Relaxed structures from a DFT study of these cases:
- Au on Si's site with added H near the interface of SiO2 on Si(001)
- Au on Si's site near the interface of SiO2 on Si(001)

They can include metastable forms and reference structures, such as a clean host or a free molecule. Learned potentials proposed many of the starting structures, and made any amorphous part.

A periodic cell (AuH7O86Si165, charge +1, net moment 1 μB), relaxed in r2SCAN:
259
Lattice="12.1738 0 0 0 12.1738 0 -0.3008 0.1299 29.8115" pbc="T T T"
O 0.969 8.333 0.003
O 5.975 6.08 0.102
Si 9.36 11.255 0.111
O 3.81 1.398 0.211
Si 2.464 8.958 0.402
Si 2.26 0.933 0.532
O 10.414 10.09 0.477
Si 4.487 5.561 0.636
Si 11.731 7.683 0.631
Si 7.114 10.574 0.625
Si 5.29 1.932 0.691
Si 11.906 3.919 0.725
Si 7.464 6.625 0.667
Si 9.559 3.29 0.887
O 9.883 0.305 1.018
Si 2.321 10.992 1.677
Si 3.52 7.349 1.823
Si 6.112 0.088 1.918
Si 1.114 2.444 1.942
Si 7.205 8.598 1.93
Si 10.906 9.437 1.922
Si 8.414 4.972 2.032
Si 12.102 5.874 1.984
Si 4.823 3.745 2.068
Si 9.661 1.402 2.215
Si 4.171 11.571 3.139
Si 5.327 8.018 3.238
Si 0.513 10.426 3.159
Si 2.917 3.152 3.307
Si 1.765 6.65 3.257
Si 9.038 9.104 3.332
Si 7.801 0.698 3.43
Si 11.581 1.794 3.443
Si 6.644 4.292 3.408
Si 10.245 5.564 3.384
Si 1.123 8.559 4.54
Si 3.542 1.232 4.555
Si 5.992 6.187 4.641
Si 4.747 9.816 4.622
Si 10.874 3.687 4.691
Si 2.362 4.926 4.72
Si 8.438 10.975 4.67
Si 12.12 12.12 4.716
Si 7.202 2.489 4.788
Si 9.649 7.352 4.759
Si 1.775 0.621 6.007
Si 5.326 1.844 6.016
Si 0.517 4.316 6.043
Si 4.2 5.536 6.036
Si 11.518 7.984 6.016
Si 2.928 9.167 5.969
Si 6.584 10.383 6.007
Si 10.257 11.574 6.046
Si 9.064 3.078 6.077
Si 7.797 6.744 6.061
Si 5.976 0.034 7.379
Si 9.668 1.244 7.41
Si 1.137 2.463 7.362
Si 4.772 3.684 7.38
Si 8.43 4.909 7.412
Si 12.095 6.146 7.387
Si 3.563 7.361 7.373
Si 7.189 8.573 7.402
Si 10.87 9.771 7.412
Si 2.352 10.982 7.37
Si 7.813 0.648 8.736
Si 2.95 3.076 8.732
Si 1.748 6.734 8.741
Si 0.522 10.422 8.742
Si 4.159 11.583 8.746
Si 11.499 1.879 8.755
Si 6.601 4.27 8.755
Si 10.269 5.534 8.753
Si 5.378 7.941 8.773
Si 9.023 9.166 8.758
Si -0.079 0.07 10.123
Si 3.555 1.252 10.098
Si 7.236 2.469 10.123
Si 10.912 3.724 10.127
Si 2.371 4.9 10.098
Si 5.995 6.091 10.128
Si 9.601 7.325 10.113
Si 1.109 8.572 10.061
Si 4.765 9.77 10.116
Si 8.414 11.005 10.102
Si 5.395 1.839 11.449
Si 11.443 7.982 11.409
Si 2.916 9.121 11.443
Si 10.236 11.656 11.449
Si 1.741 0.673 11.498
Si 9.076 3.122 11.475
Si 0.593 4.326 11.512
Si 4.174 5.456 11.508
Si 7.809 6.683 11.524
Si 6.585 10.387 11.467
Si 10.775 9.791 12.749
Si 9.679 1.317 12.833
Si 0.015 6.248 12.765
Si 3.471 7.287 12.8
Si 7.116 8.529 12.801
Si 2.305 10.949 12.777
Si 5.983 12.213 12.833
Si 1.207 2.507 12.923
Si 4.828 3.622 12.866
Si 8.493 4.883 12.933
Si 8.937 9.202 14.111
Si 0.438 10.341 14.084
Si 4.136 11.494 14.13
Si 7.822 0.748 14.159
Si 11.505 1.912 14.227
Si 10.444 5.583 14.211
Si 5.285 7.913 14.201
Si 3.099 2.942 14.328
Si 6.614 4.218 14.292
Au 1.769 6.556 14.413
Si 9.691 7.436 15.444
Si 8.343 11.064 15.433
Si 5.967 6.121 15.521
Si 0.953 8.565 15.522
Si -0.128 12.154 15.452
Si 3.603 1.021 15.636
Si 10.958 3.737 15.645
Si 4.745 9.741 15.57
Si 7.16 2.381 15.759
Si 2.694 4.759 15.75
Si 7.934 6.586 16.671
Si 2.783 9.303 16.814
Si 6.425 10.909 16.788
Si 10.226 11.465 16.753
Si 1.769 12.236 16.83
Si 8.908 3.553 16.894
Si 0.789 4.157 16.93
Si 11.185 8.543 16.898
Si 5.54 1.031 17.015
H 0.916 6.452 16.997
O 8.327 5.068 17.147
Si 4.452 5.438 17.176
O 10.649 9.998 17.376
O 2.264 10.76 17.362
O 0.555 5.782 17.632
H 9.959 0.222 17.881
H 5.117 4.344 17.946
O 7.82 7.595 17.948
O 3.011 8.288 18.101
O 1.265 0.783 18.202
O 6.915 10.156 18.175
O 0.954 3.373 18.35
O 9.247 3.081 18.43
O 11.382 7.816 18.361
Si 4.154 7.262 18.675
Si 7.014 8.678 18.835
O 10.501 5.365 18.91
Si 11.733 6.362 18.9
O 5.497 8.131 18.958
Si 1.58 2.073 19.109
Si 4.606 1.343 19.214
O 3.193 2.196 19.248
Si 9.712 4.11 19.597
O 4.317 12.015 19.799
O 5.625 2.131 20.197
O 0.458 6.352 20.198
O 3.726 6.726 20.17
O 7.81 8.807 20.229
O 8.471 4.71 20.409
O 0.807 1.914 20.517
O 10.781 3.378 20.519
H 2.134 11.01 20.612
O 6.101 5.742 20.783
O 8.016 1.461 21.056
O 8.721 11.134 21.133
Si 3.47 11.389 21.065
O 10.601 0.843 21.164
Si 11.549 2.16 21.231
H 2.467 7.949 21.171
Si 4.738 6.359 21.411
Si 6.575 2.035 21.505
Si 7.315 4.951 21.502
Si 8.119 9.694 21.552
Si 9.11 0.43 21.66
Si 0.57 6.954 21.708
O 4.218 10.093 21.68
O 1.745 8.05 21.8
O 6.785 3.533 22.077
O 11.339 7.654 22.058
O 3.379 0.36 22.206
O 5.093 7.705 22.216
O 4.043 5.239 22.336
O 6.729 9.838 22.348
O 9.201 9.014 22.517
O 5.891 1.096 22.644
Si 5.243 9.267 22.608
O 0.796 5.665 22.651
O 7.809 5.858 22.749
O 11.783 2.637 22.754
Si 4.363 1.144 23.216
O 3.92 2.691 23.172
O 9.981 4.568 23.209
Si 10.404 8.236 23.233
O 9.012 0.543 23.271
Si 3.897 4.233 23.599
Si 11.003 3.507 23.877
Si 8.968 5.652 23.864
O 9.766 7.031 24.114
Si 1.087 5.3 24.195
O 11.297 9.157 24.224
O 4.972 9.435 24.202
O 2.471 4.501 24.296
O 11.289 0.237 24.458
Si 9.839 0.934 24.598
O 4.259 0.455 24.684
O 5.06 4.51 24.697
O 10.089 2.522 24.769
O -0.083 4.321 24.753
O 1.145 6.67 25.03
O 1.701 12.003 24.953
O 4.807 7.052 25.133
O 8.378 5.117 25.259
Si 5.433 8.507 25.456
O 7.061 8.495 25.596
Si 0.223 12.165 25.599
Si 11.182 9.387 25.836
Si 3.091 12.282 25.755
O 9.052 0.44 25.894
Si 4.95 5.624 25.87
O 9.587 9.435 26.087
O -0.239 10.759 26.299
Si 1.119 7.383 26.48
O 2.262 8.528 26.5
O 0.315 1.328 26.552
O 11.863 8.141 26.635
Si 8.072 9.266 26.612
O 2.911 1.402 26.724
Si 7.749 5.076 26.741
O 3.313 11.01 26.723
O 3.675 5.259 26.771
O 6.284 5.754 26.762
O 7.447 10.748 26.818
O 4.82 8.974 26.885
O 7.456 3.552 27.174
Si 8.267 12.094 27.184
Si 3.324 9.486 27.253
Si 1.557 1.935 27.447
O 1.748 3.556 27.61
O 1.381 6.214 27.591
O 7.258 1.034 27.757
Si 2.473 5.012 27.812
O 8.74 5.87 27.755
O 8.174 8.468 28.013
Si 7.278 2.518 28.395
O 9.318 11.734 28.359
Si 8.742 7.151 28.783
O 3.018 9.393 28.843
O 1.268 1.217 28.874
H -0.165 4.293 29.129
O 5.886 2.622 29.235
H 6.025 10.485 29.195
O 8.554 2.797 29.343
O 3.154 5.16 29.279
O 10.269 7.423 29.32

A periodic cell (AuH7O86Si165), relaxed in r2SCAN:
259
Lattice="12.1738 0 0 0 12.1738 0 -0.3008 0.1299 29.8115" pbc="T T T"
O 0.975 8.325 -0.001
O 5.979 6.071 0.098
Si 9.364 11.247 0.11
O 3.817 1.389 0.204
Si 2.469 8.951 0.403
Si 2.267 0.923 0.534
O 10.422 10.087 0.478
Si 4.491 5.553 0.637
Si 11.736 7.676 0.633
Si 7.119 10.564 0.626
Si 5.296 1.921 0.693
Si 11.914 3.91 0.728
Si 7.467 6.617 0.669
Si 9.566 3.285 0.889
O 9.881 0.306 1.006
Si 2.326 10.983 1.678
Si 3.525 7.34 1.824
Si 6.117 0.078 1.92
Si 1.121 2.433 1.942
Si 7.209 8.588 1.932
Si 10.912 9.429 1.923
Si 8.418 4.965 2.033
Si 12.107 5.867 1.984
Si 4.827 3.736 2.067
Si 9.665 1.394 2.213
Si 4.175 11.56 3.142
Si 5.331 8.008 3.243
Si 0.518 10.415 3.162
Si 2.923 3.141 3.311
Si 1.77 6.64 3.26
Si 9.044 9.093 3.332
Si 7.808 0.688 3.43
Si 11.587 1.78 3.441
Si 6.648 4.282 3.41
Si 10.251 5.554 3.386
Si 1.126 8.548 4.544
Si 3.547 1.22 4.558
Si 5.995 6.175 4.645
Si 4.75 9.805 4.626
Si 10.88 3.674 4.688
Si 2.366 4.915 4.723
Si 8.441 10.963 4.67
Si 12.124 12.108 4.718
Si 7.207 2.478 4.788
Si 9.652 7.342 4.761
Si 1.779 0.608 6.009
Si 5.332 1.831 6.02
Si 0.52 4.304 6.046
Si 4.203 5.523 6.042
Si 11.521 7.972 6.021
Si 2.931 9.154 5.974
Si 6.588 10.373 6.01
Si 10.26 11.561 6.047
Si 9.072 3.065 6.075
Si 7.801 6.734 6.064
Si 9.671 1.229 7.41
Si 1.138 2.448 7.363
Si 4.776 3.668 7.384
Si 8.437 4.894 7.409
Si 12.097 6.134 7.391
Si 3.565 7.348 7.38
Si 7.191 8.563 7.405
Si 10.873 9.76 7.417
Si 2.355 10.969 7.374
Si 5.978 12.194 7.387
Si 7.818 0.638 8.742
Si 2.951 3.059 8.735
Si 1.749 6.72 8.748
Si 0.525 10.409 8.748
Si 11.498 1.866 8.756
Si 6.613 4.257 8.75
Si 10.268 5.524 8.757
Si 5.384 7.931 8.776
Si 9.025 9.155 8.763
Si 4.162 11.564 8.755
Si -0.078 0.059 10.129
Si 3.55 1.233 10.104
Si 7.241 2.459 10.129
Si 10.916 3.711 10.126
Si 2.375 4.879 10.099
Si 6.005 6.073 10.119
Si 9.604 7.316 10.122
Si 1.109 8.56 10.068
Si 4.754 9.748 10.129
Si 8.415 10.993 10.111
Si 5.392 1.829 11.449
Si 11.445 7.965 11.417
Si 1.738 0.653 11.515
Si 9.081 3.119 11.482
Si 0.586 4.324 11.51
Si 4.193 5.45 11.487
Si 7.808 6.676 11.528
Si 2.916 9.083 11.461
Si 6.581 10.373 11.471
Si 10.239 11.642 11.459
Si 9.683 1.312 12.839
Si 0.054 6.242 12.772
Si 3.423 7.21 12.808
Si 7.097 8.516 12.813
Si 10.777 9.775 12.759
Si 2.285 10.913 12.792
Si 5.971 12.201 12.832
Si 1.206 2.503 12.926
Si 4.831 3.619 12.856
Si 8.51 4.887 12.946
Si 7.812 0.748 14.15
Si 8.929 9.193 14.113
Si 0.419 10.324 14.123
Si 4.119 11.487 14.133
Si 11.505 1.913 14.242
Si 10.469 5.608 14.218
Si 5.244 7.898 14.191
Si 3.099 2.971 14.328
Si 6.613 4.221 14.286
Au 1.738 6.656 14.467
Si 8.326 11.062 15.42
Si 5.966 6.128 15.516
Si 9.717 7.461 15.473
Si -0.144 12.146 15.463
Si 3.592 1.04 15.614
Si 10.966 3.751 15.648
Si 0.897 8.594 15.643
Si 4.703 9.727 15.576
Si 2.684 4.801 15.719
Si 7.159 2.383 15.752
Si 7.938 6.592 16.657
Si 1.762 0.104 16.826
Si 6.403 10.899 16.767
Si 10.184 11.498 16.765
Si 8.91 3.559 16.883
Si 0.797 4.21 16.931
H 0.787 6.506 16.862
Si 2.74 9.36 16.868
Si 5.529 1.029 16.994
Si 11.153 8.624 16.977
O 8.323 5.072 17.143
Si 4.431 5.469 17.164
O 2.318 10.849 17.424
O 10.542 10.049 17.471
O 0.509 5.845 17.582
H 9.897 0.309 17.842
O 7.808 7.593 17.943
H 5.089 4.39 17.964
O 1.233 0.876 18.164
O 3.011 8.358 18.164
O 6.902 10.158 18.163
O 9.241 3.089 18.426
O 0.986 3.468 18.381
O 11.322 7.854 18.429
Si 4.142 7.293 18.674
Si 7.011 8.682 18.824
O 10.493 5.376 18.913
Si 11.72 6.384 18.881
O 5.499 8.133 18.985
Si 1.584 2.133 19.098
Si 4.609 1.35 19.196
O 3.199 2.206 19.253
Si 9.707 4.12 19.587
O 4.329 12.028 19.805
O 5.633 2.136 20.182
O 0.461 6.342 20.176
O 3.72 6.731 20.169
O 7.818 8.82 20.216
O 8.466 4.713 20.411
O 0.81 1.946 20.508
O 10.767 3.388 20.522
H 2.144 11.008 20.604
O 6.099 5.747 20.782
O 8.022 1.471 21.056
H 2.454 7.956 21.137
O 8.725 11.143 21.138
Si 3.478 11.395 21.057
O 10.609 0.851 21.161
Si 11.55 2.175 21.22
Si 4.734 6.365 21.402
Si 6.575 2.039 21.492
Si 7.31 4.952 21.498
Si 8.126 9.697 21.54
Si 9.117 0.44 21.655
Si 0.572 6.945 21.681
O 4.228 10.102 21.682
O 1.741 8.048 21.779
O 6.777 3.535 22.075
O 11.341 7.637 22.05
O 3.374 0.359 22.207
O 5.091 7.706 22.218
O 4.045 5.242 22.332
O 6.74 9.832 22.348
O 9.211 9.014 22.503
O 5.891 1.096 22.631
O 0.808 5.663 22.635
Si 5.25 9.268 22.603
O 11.785 2.642 22.749
O 7.802 5.854 22.752
Si 4.365 1.143 23.208
O 3.923 2.69 23.172
O 9.979 4.567 23.209
Si 10.408 8.23 23.219
O 9.021 0.555 23.27
Si 3.902 4.234 23.591
Si 11.008 3.51 23.872
Si 8.965 5.652 23.861
O 9.762 7.032 24.107
Si 1.095 5.303 24.179
O 11.302 9.15 24.213
O 4.98 9.435 24.2
O 2.477 4.502 24.291
O 11.299 0.238 24.453
Si 9.85 0.938 24.596
O 4.267 0.455 24.679
O -0.077 4.33 24.743
O 5.066 4.509 24.69
O 10.104 2.525 24.774
O 1.709 11.998 24.949
O 1.155 6.674 25.016
O 4.808 7.051 25.132
O 8.383 5.117 25.26
Si 5.438 8.506 25.452
O 7.066 8.49 25.595
Si 0.231 12.16 25.593
Si 3.099 12.278 25.75
Si 11.187 9.38 25.825
O 9.066 0.437 25.892
Si 4.954 5.621 25.865
O 9.593 9.428 26.079
O -0.233 10.752 26.287
Si 1.127 7.378 26.47
O 2.268 8.525 26.495
O 0.323 1.32 26.551
O 11.87 8.135 26.624
Si 8.079 9.261 26.609
O 2.919 1.397 26.72
Si 7.753 5.074 26.742
O 3.32 11.006 26.718
O 3.682 5.25 26.767
O 6.287 5.753 26.758
O 7.457 10.746 26.807
O 4.825 8.972 26.881
O 7.457 3.55 27.175
Si 8.277 12.089 27.18
Si 3.33 9.482 27.252
Si 1.565 1.927 27.448
O 1.754 3.549 27.607
O 1.387 6.206 27.578
O 7.27 1.032 27.75
Si 2.479 5.006 27.809
O 8.742 5.869 27.754
O 8.181 8.465 28.01
Si 7.285 2.513 28.396
O 9.324 11.721 28.355
Si 8.745 7.148 28.787
O 3.021 9.387 28.84
O 1.277 1.207 28.872
H -0.16 4.283 29.131
O 5.893 2.61 29.234
H 6.034 10.476 29.193
O 8.563 2.796 29.339
O 3.158 5.158 29.273
O 10.274 7.42 29.318

A periodic cell (AuH7O86Si165, charge -1, net moment 1 μB), relaxed in r2SCAN:
259
Lattice="12.1738 0 0 0 12.1738 0 -0.3008 0.1299 29.8115" pbc="T T T"
O 0.973 8.326 -0.002
O 5.978 6.071 0.097
Si 9.361 11.248 0.115
O 3.817 1.39 0.203
Si 2.467 8.951 0.407
Si 2.267 0.924 0.54
O 10.424 10.093 0.482
Si 4.489 5.555 0.641
Si 11.735 7.678 0.638
Si 7.117 10.565 0.633
Si 5.294 1.922 0.698
Si 11.914 3.911 0.734
Si 7.465 6.618 0.674
Si 9.565 3.288 0.895
O 9.876 0.315 1.001
Si 2.326 10.983 1.682
Si 3.523 7.341 1.827
Si 6.116 0.081 1.926
Si 1.121 2.434 1.948
Si 7.207 8.588 1.937
Si 10.913 9.432 1.929
Si 8.417 4.967 2.037
Si 12.106 5.869 1.988
Si 4.826 3.737 2.07
Si 9.664 1.396 2.218
Si 5.329 8.008 3.248
Si 0.519 10.416 3.169
Si 4.175 11.561 3.15
Si 2.923 3.141 3.318
Si 1.769 6.641 3.266
Si 9.044 9.091 3.336
Si 7.808 0.689 3.436
Si 11.586 1.78 3.447
Si 6.647 4.284 3.414
Si 10.251 5.554 3.392
Si 3.546 1.22 4.567
Si 1.126 8.548 4.551
Si 4.749 9.805 4.634
Si 10.88 3.674 4.696
Si 2.366 4.915 4.73
Si 5.994 6.176 4.652
Si 8.441 10.96 4.674
Si -0.048 12.109 4.726
Si 7.207 2.481 4.793
Si 9.652 7.342 4.768
Si 1.779 0.609 6.023
Si 5.332 1.835 6.027
Si 11.522 7.969 6.03
Si 2.93 9.153 5.983
Si 6.59 10.371 6.016
Si 9.069 3.067 6.083
Si 0.52 4.304 6.054
Si 4.202 5.526 6.051
Si 7.801 6.734 6.07
Si 10.26 11.554 6.052
Si 9.669 1.224 7.408
Si 1.14 2.451 7.376
Si 4.774 3.671 7.396
Si 8.434 4.896 7.419
Si -0.075 6.133 7.402
Si 3.563 7.349 7.392
Si 7.194 8.562 7.414
Si 10.876 9.757 7.428
Si 2.355 10.967 7.388
Si 5.981 12.197 7.39
Si 7.82 0.637 8.746
Si 11.491 1.857 8.756
Si 2.949 3.073 8.753
Si 6.607 4.265 8.764
Si 10.267 5.522 8.764
Si 1.748 6.72 8.763
Si 5.384 7.934 8.783
Si 9.03 9.147 8.774
Si 0.529 10.395 8.768
Si 4.168 11.569 8.76
Si -0.076 0.055 10.133
Si 3.55 1.238 10.108
Si 7.237 2.458 10.132
Si 10.909 3.696 10.125
Si 2.368 4.889 10.13
Si 5.988 6.08 10.138
Si 9.619 7.313 10.139
Si 1.115 8.549 10.101
Si 4.761 9.757 10.134
Si 8.425 10.993 10.114
Si 1.74 0.653 11.517
Si 5.386 1.838 11.455
Si 9.07 3.117 11.485
Si 0.558 4.312 11.512
Si 4.173 5.497 11.525
Si 7.807 6.677 11.525
Si 11.461 7.922 11.453
Si 2.941 9.086 11.473
Si 6.596 10.377 11.472
Si 10.25 11.631 11.467
Si 9.684 1.308 12.839
Si 0.038 6.18 12.825
Si 7.143 8.53 12.817
Si 10.814 9.765 12.767
Si 2.304 10.921 12.788
Si 5.978 12.206 12.831
Si 1.193 2.498 12.922
Si 4.803 3.631 12.854
Si 3.431 7.264 12.882
Si 8.468 4.879 12.95
Si 8.966 9.199 14.115
Si 0.453 10.327 14.127
Si 4.133 11.487 14.134
Si 7.814 0.751 14.153
Si 11.5 1.91 14.246
Si 10.418 5.577 14.193
Si 5.295 7.929 14.17
Si 3.083 2.965 14.32
Si 6.579 4.223 14.282
Au 1.73 6.651 14.491
Si 8.339 11.067 15.422
Si 5.965 6.146 15.509
Si 9.73 7.448 15.467
Si -0.128 12.144 15.457
Si 3.599 1.046 15.601
Si 10.958 3.751 15.641
Si 0.949 8.611 15.649
Si 4.717 9.727 15.578
Si 7.154 2.394 15.747
Si 2.65 4.784 15.704
Si 7.943 6.593 16.646
Si 1.777 0.121 16.822
H 0.785 6.485 16.814
Si 6.41 10.902 16.764
Si 10.204 11.491 16.759
Si 8.91 3.561 16.877
Si 0.794 4.193 16.925
Si 2.749 9.395 16.88
Si 5.532 1.035 16.987
Si 11.183 8.619 16.951
O 8.326 5.074 17.146
Si 4.406 5.483 17.134
O 10.55 10.036 17.456
O 2.369 10.894 17.452
O 0.511 5.839 17.563
H 9.926 0.296 17.846
O 7.814 7.593 17.939
H 5.089 4.431 17.955
O 1.228 0.901 18.152
O 3.023 8.397 18.187
O 6.901 10.159 18.167
O 9.235 3.092 18.427
O 0.962 3.487 18.407
O 11.339 7.856 18.416
Si 4.139 7.302 18.657
Si 7.014 8.679 18.815
O 10.496 5.382 18.914
Si 11.732 6.383 18.855
O 5.508 8.121 18.993
Si 1.576 2.149 19.096
Si 4.607 1.365 19.184
O 3.193 2.215 19.26
Si 9.709 4.127 19.578
O 4.339 12.045 19.813
O 5.627 2.152 20.182
O 0.463 6.337 20.164
O 3.72 6.729 20.158
O 7.82 8.817 20.213
O 8.473 4.72 20.416
O 0.808 1.941 20.511
O 10.76 3.389 20.525
H 2.148 11.015 20.596
O 6.101 5.747 20.785
Si 3.481 11.403 21.05
O 8.014 1.464 21.055
H 2.454 7.943 21.11
O 8.727 11.14 21.146
O 10.604 0.852 21.164
Si 11.548 2.177 21.214
Si 4.731 6.368 21.388
Si 6.57 2.043 21.486
Si 7.313 4.954 21.496
Si 8.126 9.691 21.534
Si 9.113 0.44 21.654
Si 0.574 6.94 21.663
O 4.231 10.112 21.68
O 1.752 8.034 21.767
O 11.35 7.641 22.047
O 6.785 3.536 22.078
O 3.365 0.357 22.213
O 5.085 7.706 22.214
O 4.043 5.246 22.326
O 6.743 9.826 22.349
O 9.211 9.008 22.501
O 5.885 1.103 22.629
O 0.802 5.662 22.628
Si 5.249 9.268 22.595
O 11.782 2.639 22.748
O 7.801 5.855 22.756
Si 4.359 1.146 23.204
O 3.915 2.693 23.172
O 9.977 4.565 23.21
Si 10.412 8.228 23.212
O 9.018 0.559 23.271
Si 3.9 4.24 23.582
Si 11.008 3.51 23.869
Si 8.966 5.652 23.86
O 9.77 7.029 24.105
Si 1.093 5.307 24.171
O 11.3 9.151 24.211
O 4.979 9.436 24.195
O 2.477 4.511 24.288
O 11.297 0.238 24.454
Si 9.849 0.94 24.595
O 4.265 0.46 24.679
O -0.076 4.331 24.739
O 5.063 4.512 24.684
O 10.107 2.526 24.777
O 1.707 12 24.949
O 1.15 6.677 25.01
O 4.805 7.053 25.132
O 8.386 5.12 25.262
Si 5.435 8.508 25.448
O 7.064 8.492 25.594
Si 0.229 12.161 25.594
Si 3.098 12.28 25.748
Si 11.185 9.38 25.822
O 9.069 0.439 25.894
Si 4.953 5.622 25.861
O 9.591 9.428 26.079
O -0.235 10.751 26.286
Si 1.126 7.379 26.465
O 2.267 8.526 26.492
O 0.322 1.319 26.554
O 11.869 8.135 26.622
Si 8.077 9.262 26.609
O 2.917 1.397 26.721
Si 7.753 5.077 26.743
O 3.317 11.007 26.715
O 3.682 5.248 26.765
O 6.286 5.754 26.753
O 7.456 10.749 26.805
O 4.823 8.975 26.878
O 7.456 3.553 27.178
Si 8.278 12.091 27.182
Si 3.327 9.483 27.251
Si 1.565 1.927 27.452
O 1.755 3.548 27.607
O 1.387 6.206 27.571
O 7.272 1.036 27.749
Si 2.48 5.006 27.808
O 8.74 5.873 27.756
O 8.178 8.467 28.009
Si 7.286 2.516 28.4
O 9.322 11.718 28.357
Si 8.742 7.151 28.792
O 3.017 9.387 28.837
O 1.277 1.207 28.875
H -0.163 4.282 29.135
O 5.892 2.609 29.235
H 6.036 10.479 29.196
O 8.563 2.8 29.341
O 3.158 5.161 29.271
O 10.272 7.425 29.319
